Computed values

| compound | symmetry | case | theory | remark | result |
|---|---|---|---|---|---|
| SrMgGa$_{2}$ | #225 | - | PBEsol | - | modulus of rigidity (Hill average) 12.78 GPa; isotropic Young's modulus in the Voigt–Reuss–Hill (VRH) scheme 34.71 GPa; elastic constant C$_{11}$ 66.52 GPa; elastic constant C$_{12}$ 27.62 GPa; elastic constant C$_{44}$ 9.59 GPa; ν$_{VRH}$ 0.357 |
| Li$_{2}$MgH$_{4}$ | #139 | - | SevenNet-0 (machine-learned potential) | - | E$_{form}$ -0.22 eV per atom |
| Na2TiCrS4 | P2/m | - | HSE06 | doubtful | computed electronic band gap 1.35 eV |
| ZrRuCu$_{2}$ | #123 | - | OFR2 | - | computed electronic band gap 0.00 eV |
| niobium digermanide (NbGe$_{2}$) | #70 | - | r2SCAN | - | average volume per atom 16.3 A^3/atom |
| Sc$_{9}$HfZr$_{2}$ | #71 | - | BEEF-vdW | - | average volume per atom 23.6 A^3/atom |
| CaAg$_{4}$P$_{2}$ | #65 | biaxial ε$_{∥}$ = +0.8%, (001) plane | PBEsol | without LO-TO splitting | ω$_{max}$(Γ) 391 cm^-1 |
| Nb$_{2}$TaMo | #47 | in the unit cell of Nb$_{2}$WMo | WC | - | near-Fermi-level density of states (DOS, window half-width ≈ 0.2 eV) 1.133 states/eV per atom; mean magnitude of the group velocity on the Fermi surface 5.413 10⁵ m/s |
| ZrMoN$_{2}$ | #174 | - | PBEsol | without LO-TO splitting | ω$_{max}$(Γ) 691 cm^-1 |
| Pb$_{6}$Bi$_{3}$IBr$_{2}$ | #12 | - | r2SCAN | - | average volume per atom 35.9 A^3/atom |
| Ba3La | Cmmm | - | r2SCAN | - | E$_{form}$ 0.13 eV per atom |
| delta-tungsten carbide | - | - | HSE12+SOC | - | near-Fermi-level density of states (DOS, window half-width ≈ 0.2 eV) 0.071 states/eV per atom |
| Li$_{2}$MgCdBiSb | #25 | - | LDA | - | frequency of the highest optical mode at Γ in the computed cell 316.2 cm^-1; mixing energy relative to Li$_{2}$MgCdBi$_{2}$ and Li$_{2}$MgCdSb$_{2}$ in the P$\bar{4}$m2 structure 2.710 meV/atom |
| NaKPdH2 | I4mm | - | PBEsol | - | average volume per atom 17.6 A^3/atom |
| Li$_{2}$AgBiS$_{4}$ | #121 | - | optB88-vdW | - | computed lowest direct bandgap 0.560 eV |
| Ca$_{2}$AlAsO$_{6}$ | #225 | - | LDA | - | E$_{form}$ -2.84 eV per atom |
| Ba$_{2}$PtH$_{4}$ | #139 | in the unit cell of Sr$_{2}$PtH$_{4}$ | PBEsol | without LO-TO splitting | ω$_{max}$(Γ) 1960 cm^-1 |
| BaSrMg | #216 | - | rSCAN | - | average volume per atom 53.5 A^3/atom |
| NaHgPS$_{4}$ | #82 | - | PBEsol | without LO-TO splitting | ω$_{max}$(Γ) 535 cm^-1 |
| BSiPN4 | R3 | +1.5% biaxial strain in the (10-10) plane | r2SCAN | - | average volume per atom 12.0 A^3/atom |
| Sr$_{2}$ZrTiO$_{6}$ | #12 | - | r²SCAN+D3(BJ)-ATM | - | average volume per atom 12.8 A^3/atom |
| Y$_{3}$HfCu$_{2}$ | #123 | - | PBEsol | - | ρλ figure of merit for basal-plane transport 11.42 10⁻¹⁶ Ω m²; ρ$_{0λ}$ along c 25.10 10⁻¹⁶ Ω m²; ν$_{VRH}$ 0.267; polycrystalline longitudinal sound velocity 4.225 km/s; transverse sound velocity v$_{t}$ of the polycrystalline aggregate 2.381 km/s; Debye temperature Θ$_{D}$ from the average sound velocity 282.1 K |
| WRh | #51 | - | WC | - | average volume per atom 14.6 A^3/atom |
| IrAl2 | Immm | - | PBEsol | - | transverse sound velocity v$_{t}$ of the polycrystalline aggregate 3.508 km/s; Debye temperature Θ$_{D}$ from the average sound velocity 480.9 K |